First-principles data

We ran HSE06 on SrAgO2 (C2/m) (+2.4% uniaxial strain along [001], other dimensions held) and found that its calculated electronic band gap is 1.55 eV. When HfTaN2 (P-3m1, No. 164) is calculated with PBEsol, the bulk modulus is 305 GPa. We ran HSE12s on YNb2Al4 (I4/mmm, No. 139) and found that its calculated electronic band gap is 0.00 eV. When TiNi6Cd (P4/mmm, No. 123) is calculated with PBEsol, the formation enthalpy is -0.21 eV per atom.